Task: estimate the BEEF-vdW result for Ti2Cl3Br3 [Amm2].
Answer: volume 29.4 Å³ per atom

Q: What does PET-OMat-S (machine-learned potential) give for Ga4Al3Sb4As3 [Imm2]?
A: The volume is 27.4 Å³ per atom.

Task: estimate the r²SCAN result for Mg3Lu4Al [No. 123] (+2.4% biaxial strain in the (001) plane).
Answer: strain normal to the (001) plane -2.542 %

Task: estimate the AK13 result for In3Sc2N5 [No. 12] (+1% uniaxial strain along [001]).
Answer: electron effective mass 0.22 electron masses

Task: estimate the PBEsol result for LaSc3Se6 [No. 44].
Answer: electron effective mass 0.55 electron masses

Q: What does r²SCAN give for MgY2Ag [Fm-3m]?
A: The density is 5.017 g/cm³, the mean distance to the nearest neighbour is 3.218 Å, the lattice constant a is 7.431 Å and the shortest distance from Ag to another atom is 3.218 Å.

Task: estimate the r²SCAN result for Ti3Te4 [No. 148].
Answer: bulk modulus 32 GPa

Q: What does PBEsol give for PtCo3Ni [R3m] (-1.5% uniaxial strain along [010])?
A: The magnetic moment is 1.22 μB per atom.

Q: What does HSE06 give for SrTa2O6 (strontium metatantalate) [No. 162] (+2.4% biaxial strain in the (10-10) plane, other dimensions held) (remark: doubtful)?
A: The electron effective mass is 1.54 electron masses.

Q: What does r²SCAN give for Sr6IrO [P-31m] (+0.8% uniaxial strain along [0001])?
A: The density of states within about 0.2 eV of the Fermi level is 0.629 states/eV per atom, the energy relative to the unstrained cell is 0.509 meV/atom and the uniaxial stress, positive in tension is 0.476 GPa.

Task: estimate the HSE06 result for In3ScO6 [R-3] (+5.4% shear strain between [11-20] and [0001]).
Answer: theoretical band gap 3.31 eV

Q: What does PBEsol give for BaCuO2 (barium cuprate) [No. 129]?
A: The density of states within about 0.2 eV of the Fermi level is 0.623 states/eV per atom, the spin polarisation near the Fermi level is -5.67 % and the largest spin moment on one atom is 0.066 μB.